At the r2SCAN+U and HSE06 level, K₂UF₆ [P-62m, No. 189] shows an ε_s of 8.4.